DFT results

Sc3Au2Ga [P4/mmm]
functional: r²SCAN
density of states within about 0.2 eV of the Fermi energy: 0.557 states/eV per atom
G_H: 41.56 GPa
isotropic Young's modulus in the Voigt–Reuss–Hill (VRH) scheme: 110.0 GPa
elastic constant C11: 138.3 GPa
elastic constant C12: 84.75 GPa
elastic constant C13: 87.64 GPa